Computed values

formula & space group & functional & result \\
\hline
Sc2MoGa5 intermetallic & I4mm, #107 & DFT-PBEsol & elastic constant C33 191.0 GPa; elastic constant C44 55.45 GPa; Poisson's ratio (Hill average) 0.326; longitudinal speed of sound in a polycrystal 5.015 km/s; transverse speed of sound in a polycrystal 2.546 km/s; elastic Debye temperature 335.4 K \\
Ta3RhPt2 intermetallic & P4/mmm, #123 & DFT-PBEsol & elastic constant C33 463.6 GPa; elastic constant C44 153.7 GPa; Poisson's ratio (Hill average) 0.310; longitudinal speed of sound in a polycrystal 4.816 km/s; transverse speed of sound in a polycrystal 2.527 km/s; elastic Debye temperature 336.0 K \\
Na2ThAs2 (sodium thorium arsenide) & P-3m1, #164 & DFT-PBEsol & elastic constant C33 56.41 GPa; elastic constant C44 27.17 GPa; Poisson's ratio (Hill average) 0.243; longitudinal speed of sound in a polycrystal 3.859 km/s; transverse speed of sound in a polycrystal 2.248 km/s; elastic Debye temperature 251.2 K \\
LaC8 (lanthanum carbide) & P6/mmm, #191 & DFT-PBEsol & elastic constant C33 209.0 GPa; elastic constant C44 20.34 GPa; Poisson's ratio (Hill average) 0.263 \\
Pd6Ga8Al intermetallic & R-3, #148 & DFT-PBEsol & elastic constant C33 234.1 GPa; elastic constant C44 34.06 GPa; Poisson's ratio (Hill average) 0.347; longitudinal speed of sound in a polycrystal 4.610 km/s; transverse speed of sound in a polycrystal 2.231 km/s; elastic Debye temperature 296.4 K \\
Pd6Ag2Cu3 intermetallic & R-3m, #166 & DFT-PBEsol & elastic constant C33 290.3 GPa; elastic constant C44 51.53 GPa; Poisson's ratio (Hill average) 0.346 \\
CaPd12 & P6/mmm & DFT-PBEsol & elastic constant C33 259.1 GPa; elastic constant C44 34.93 GPa; Poisson's ratio (Hill average) 0.375 \\
Ta8RuAlC6 (tantalum ruthenium aluminum carbide) & P-6m2, #187 & HISS & elastic constant C33 513.5 GPa; elastic constant C44 170.0 GPa; Poisson's ratio (Hill average) 0.243 \\
AlGa2N2P & P63mc, #186 & hybrid DFT (HSE06) & elastic constant C33 306.8 GPa; elastic constant C44 69.69 GPa; Poisson's ratio (Hill average) 0.261; Vickers hardness (empirical estimate) 12.24 GPa \\
Hf2RuGe2 (hafnium ruthenium germanide) & P4/mbm, #127 & DFT-PBEsol & elastic constant C33 250.8 GPa; elastic constant C44 108.1 GPa; Poisson's ratio (Hill average) 0.297; longitudinal speed of sound in a polycrystal 4.903 km/s; transverse speed of sound in a polycrystal 2.632 km/s; elastic Debye temperature 342.1 K \\
V5Ga3 intermetallic & I-4m2, #119 & DFT-PBEsol & elastic constant C33 248.4 GPa; elastic constant C44 79.78 GPa; Poisson's ratio (Hill average) 0.350 \\
Li2AgAsS4 & I-42m & DFT (r2SCAN) & elastic constant C33 43.16 GPa; elastic constant C44 18.25 GPa; Poisson's ratio (Hill average) 0.336; longitudinal speed of sound in a polycrystal 4.286 km/s; transverse speed of sound in a polycrystal 2.128 km/s; elastic Debye temperature 257.8 K \\